First-principles data

a near-interface Si dangling bond backed by three Si, SiO2 on Si(001) (0.7 Å into the Si from interface 2, total charge +1, reaction: Si-H → bare Si + H in a nearby bond) was studied in HISS (remark: one path at one site in one model; the same calculation in HSE06 missed its lab check), where its energy of the transition state relative to the neutral passivated site alone and a hole at the valence-band edge of Si equals 2.20 eV.